- C11b WSi2: DFT-PBE mass density 9.72 g/cc, energy above the convex hull of competing phases -250 meV per atom, crystal binding energy relative to isolated atoms 6.18 eV per atom, N(EF) 0.076 per eV per atom [measured: density = 9.8 g/cm³]
- orthorhombic NiNbB2 (Pnma): DFT-PBE total magnetic moment per atom 0.00 μ_B/atom